Calculated properties

Within HSE, chlorine interstitial near the heterointerface of an amorphous HfO2 film on amorphous InGaZn4O7 (3.2 Å into the amorphous InGaZn4O7 from interface 2, bonded to 3 Hf + 1 In + 1 Zn at charge +3, bonded to 2 Zn at charge -1) (remark: one site in one model; a metastable level; this method missed its lab check; includes rebonding) is found to have an unrelaxed trap level (0 → -1, initial-state geometry) above the valence band top of amorphous InGaZn4O7 of 3.05 eV, an E_rel (q: 0 → -1, after the vertical transition) of 1.62 eV and a mass-weighted structural difference between the equilibrium geometries in charge states 0 and -1 of 13.5 amu^½ Å.

The band of the O-H stretch of hydrogen-bonded OH bonded to two La (one mode per cell) at the reacting site before the step O-H* + MoO2Cl2 → O-MoO2Cl* + HCl on hydroxylated hexagonal La2O3(0001) surface with 10.0 OH/nm² (computational cell 1.2 nm² in area) was studied in r²SCAN+rVV10 (remark: such values missed their lab check in r2SCAN+rVV10; one of several forms of this termination), where its harmonic wavenumber equals 3675 1/cm and its harmonic vibrational frequency upon H-to-D isotopic substitution equals 2674 1/cm.